First-principles data

r2SCAN+SOC gives hole transport in pharmacolite (CaHAsO₄·2H₂O) (remark: The holes are so heavy that they may hop rather than move in bands, which the calculation assumes) a 600 K Seebeck coefficient when doped to 1e+18 carriers per cubic centimeter of 812 uV/K, a 600 K Seebeck coefficient when doped to 1e+19 carriers per cubic centimeter of 613 uV/K, a 600 K Seebeck coefficient when doped to 1e+20 carriers per cubic centimeter of 415 uV/K and a 600 K Seebeck coefficient when doped to 1e+21 carriers per cubic centimeter of 215 uV/K.

HSE06+SOC predicts that free carriers (electrons) in tetragonal Cd₄BeSe₅ (I4̄, no. 82) has a 600 K Seebeck coefficient when doped to 1e+18 carriers per cubic centimeter of -332 uV/K, a 600 K Seebeck coefficient when doped to 1e+19 carriers per cubic centimeter of -153 uV/K and a 600 K Seebeck coefficient when doped to 1e+20 carriers per cubic centimeter of -46 uV/K.

HSE06+SOC predicts that Cu2InAlSe2S2 (P1) has a σ/τ at zero doping and T = 900 K of 0.00015 ×10¹⁸ per Ω m s.

r2SCAN and r2SCAN+rVV10 predicts that trigonal BiGeTe₃ (P3̄1m, no. 162) has a static k value of 28.

DFT-r2SCAN predicts that orthorhombic ordered In₀.₅Al₀.₅N (Pmc2₁, no. 26) (calculated at 300 K) has a median free path ℓ of the phonons that carry heat of 420 nm, a median group velocity vg of the heat carriers of 3.5 km/s and a median lifetime of heat-carrying phonons of 120 ps.

r2SCAN+SOC gives holes in BaAs2O6 (P-31m) a peak τ-scaled power factor σS²/τ at 300 K of 24 ×10¹⁰ W/(m K² s), a peak τ-scaled power factor σS²/τ at 600 K of 26 ×10¹⁰ W/(m K² s) and a peak τ-scaled power factor σS²/τ at 900 K of 26 ×10¹⁰ W/(m K² s).

r2SCAN+SOC predicts that hole transport in monoclinic Ba₂GeTe₂Se₂ (P2₁/m, no. 11) (remark: The undoped crystal's own electrons and holes change the coefficient by 10 μV/K or more up to 10¹⁸ per cm³ at 900 K, and the second set's often at heavier doping and lower temperature too. Those values hang on the gap, and on giving electrons and holes the same relaxation time. r2SCAN usually makes a gap too narrow. HSE06 gives these bands a gap of 1.42 eV) has a 300 K Seebeck coefficient when doped to 1e+18 carriers per cubic centimeter of 419 uV/K, a 300 K Seebeck coefficient when doped to 1e+19 carriers per cubic centimeter of 229 uV/K, a 300 K Seebeck coefficient when doped to 1e+20 carriers per cubic centimeter of 85 uV/K and a 300 K Seebeck coefficient when doped to 1e+21 carriers per cubic centimeter of 18 uV/K.

DFT-r2SCAN gives Ca6HfS8 (Fm-3m) a mean force-constant self-term for Ca of 91 N/m, a mean force-constant self-term for Hf of 174 N/m and a mean force-constant self-term for S of 105 N/m.